Task: estimate the HSE06 hybrid DFT result for the (110) surface plane of intermetallic MoCu4 [I4/mmm] (5.4 Å slab).
Answer: E_vac − E_F 4.30 eV